Calculated properties

- Ru (space group P63/mmc), ordered alloy with Co on 1 of 16 Ru sites, neutral Ru15Co cell of symmetry P-6m2, in tension along [0001], other stresses relaxed: r²SCAN strain energy (at 1% tensile strain) 2.2 meV/atom, strain energy (at 2.5% tensile strain) 13.6 meV/atom, strain energy (at 5% tensile strain) 52.0 meV/atom, strain energy (at 7.5% tensile strain) 110.8 meV/atom, strain energy (at 8.8% tensile strain) 145.6 meV/atom, strain energy (at 9.3% tensile strain) 161.5 meV/atom
- NbC (space group Fm-3m), under uniaxial tension along [110], all other stress components relaxed: r²SCAN (remark: past the first instability in r2SCAN) strain energy (at 10% tensile strain) 141.0 meV/atom, strain energy (at 12.5% tensile strain) 207.9 meV/atom, strain energy (at 15% tensile strain) 281.6 meV/atom, strain energy (at 17.5% tensile strain) 358.7 meV/atom, strain energy (at 20% tensile strain) 437.0 meV/atom, strain energy (at 22.5% tensile strain) 516.2 meV/atom